The band of the bend of OH bonded to Si (mixed with the Si-O stretch of OH bonded to Si; motion of the slab's own bonds; the higher in wavenumber of 2 such; 4 modes per cell) at the reacting site before the step O-SiMe3* + BCl3 → O-BCl2* + SiMe3Cl (earlier: SiMe3(NMe2) binds at O-H and loses NMe2 as HNMe2) on hydroxylated (101) face of α-cristobalite SiO₂ with 4.9 OH nm⁻² present as single silanols (lateral cell size 1.6 nm²) was studied in r2SCAN+rVV10 (remark: such values missed their lab check in r2SCAN+rVV10), where its harmonic wavenumber of the band's lowest mode equals 963 cm-1 and its harmonic wavenumber of the band's highest mode equals 984 cm-1.